DFT results

When zircon-type EuVO₄ is calculated with DFT-LDA, the average volume per atom is 13.3 Å³/atom.